| crystal | system | functional | remark | core-level Zr 3d5/2 binding energy (from the vacuum level of the adsorbate-free surface, calibrated to one measured line) [eV] |
|---|---|---|---|---|
| clean m-ZrO<sub>2</sub>(-111) | surface Zr atom (bonded to 6 O, and to C of the adsorbate; 1.3 Å below the adsorbate-free surface's top heavy atom; one of 3 alike) beside intact adsorbed MgCp2, coverage 0.75 per nm² | HSE06 ΔSCF on r2SCAN+rVV10 geometries | its lab check passed, but had no case like this; partly dissociated, with a bond stretched by over 18%; its calibration, in a metal, may not carry over; less sure for a transition metal in a compound | 186.77 |